formula	space group	case	method	remark	result
Ga2InAsSb2	Cm, #8	(010)-oriented surface, 4.3 Å thick film	GAM	-	E_vac − E_CBM 3.65 eV
AgMg2Ca3	P4/mmm, #123	indium at the magnesium position, 1 in every 8 substituted	vdW-DF-cx	-	DOS within ~0.4 eV of EF 0.736 states/eV per atom
Ca3N2	P-3m1, #164	(11-20)-oriented surface, 11.5 Å thick film	HSEsol	-	E_vac − E_CBM 1.79 eV
GaIn3Se4	P1, #1	neutral vacancy on the gallium sublattice (site 1 of 2), 32-site supercell, all Δμ = 0 relative to the elemental phases	LDA	doubtful: it includes the strain energy of another functional's geometry	ΔEf 2.40 eV
Sc4Y5Mg	P4/mmm, #123	(110)-oriented surface, 9.7 Å thick film	WC	-	E_vac − EF 2.29 eV
AlTi	R-3m, #166	(10-11)-oriented surface, 10.0 Å thick film	HISS	-	E_vac − EF 4.29 eV
Ti5GeSb2	I4/mcm, #140	(101)-oriented surface, 4.6 Å thick film	HSE06	-	E_vac − EF 4.30 eV
Sc6Ir5Pt	Cmmm	(010) surface, 19.9 Å film	mBEEF	-	computed bandgap 0.00 eV